Simulation summary

1. InGaO2 (11-20) (space group No. 166), 9.0 Å thick film: HISS (remark: doubtful: it includes the strain energy of another functional's geometry) surface formation energy 1.34 J/m2
2. La3Ag4Sn2Ge2 (110) (space group No. 12), 6.5 Å thick film: hybrid DFT (HSE06) mean density of states in a window of roughly ±0.2 eV centred on E_F 0.575 states/eV per atom
3. MoPd6Zn (space group No. 123): AM05 mean density of states in a window of roughly ±0.4 eV centred on E_F 0.635 states/eV per atom
4. PdAgF4 (space group No. 14), Pd_Ag^{×}, 24-atom cell, μ_i = μ_i(pure element): hybrid DFT (HSE06) (remark: doubtful: it includes the strain energy of another functional's geometry) energy of formation -0.12 eV
5. MnRuIrGe (space group No. 216): DFT-PBEsol magnetization M 1.00 μB per atom
6. rutile MoO2 (space group P42/mnm), (110) surface, 10.4 Å film: SCAN+rVV10 (remark: doubtful: it includes the strain energy of another functional's geometry) surface formation energy 1.91 J/m2
7. Ba5Ag (101) (space group No. 123), 8.1 Å thick film: HISS theoretical energy band gap 0.00 eV
8. ReCr5 (space group No. 2): DFT-PBEsol elastic Debye temperature θ_D 532.9 K
9. BaMgAg2In2 (space group No. 164), Pb_In, 12.5% Pb doping: DFT (r2SCAN) mean density of states in a window of roughly ±0.4 eV centred on E_F 0.468 states/eV per atom
10. ZrSnS4 (space group No. 8), isolated sheet, 1 ML: rVV10 EA 6.47 eV
11. Sr2Au2PAs (space group P-6m2), (11-20) surface, 8.8 Å film: optB88-vdW (remark: doubtful: it includes the strain energy of another functional's geometry) surface formation energy 0.91 J/m2
12. O1-NiO2 (space group P-3m1), Au substituting for Ni, 1 in 9: HSE06+D3(BJ) theoretical largest E_g near the Fermi energy 2.170 eV, theoretical HOMO-LUMO energy gap ΔE_HL 0.000 eV
13. L12 YTl3, Y_Tl^{×}, thallium-rich, 32 atoms/cell: DFT-PBEsol energy of formation 1.05 eV
14. Ga3Al4As2Sb5 (space group P1), Ge substituting for Al (site 3 of 4), 1 in 8: SCAN+rVV10 (remark: doubtful: it includes the strain energy of another functional's geometry) substitution energy E_sub 1.34 eV
15. Ti4AuIn3 (space group No. 123): DFT (r2SCAN) length of lattice vector a 2.971 Å, c-axis lattice parameter 16.66 Å
16. Mg2GeO4 (space group Pbam), (110) surface, 8.9 Å film: DFT (LDA) EA 3.67 eV
17. Cu4GaTe5 (11-20) (space group No. 160), 4.2 Å thick film: DFT (r2SCAN) (remark: doubtful) mean density of states in a window of roughly ±0.2 eV centred on E_F 0.537 states/eV per atom
18. ScZrRuFe (space group F-43m), (110) surface, 6.7 Å film: DFT-PBEsol theoretical energy band gap 0.00 eV
19. MnPd9Au2 (space group No. 123): PBEsol+DMFT long-time d-shell moment in the paramagnet (maximum over sites) 4.203 Bohr magnetons, max. instantaneous d moment 4.276 Bohr magnetons
20. Sr11Ca (space group No. 123), Sr_i^{×}, strontium-rich, 24 atoms/cell: SCAN+rVV10 (remark: doubtful: it includes the strain energy of another functional's geometry) energy of formation 2.03 eV
21. Ca3Ta3WN7Cl (space group R3m), far pair: DFT (r2SCAN) (remark: doubtful: the cells may differ in a second way, such as a distortion that only some of them made, so their differences needn't come from the stated change) E_int of the pair (< 0 for attraction) 0.003 eV
22. VW3 (space group Fm-3m), (110) surface, 8.8 Å film: DFT (r2SCAN) theoretical energy band gap 0.00 eV
23. Sc3TiN4 (space group No. 65): hybrid DFT (HSE06) mean density of states in a window of roughly ±0.4 eV centred on E_F 0.155 states/eV per atom
24. Ga6AlInAs6Sb2 (space group No. 6): r²SCAN+D3(BJ) (remark: doubtful: the gap is so narrow that the bands may be inverted) conduction-band effective mass 0.04 mₑ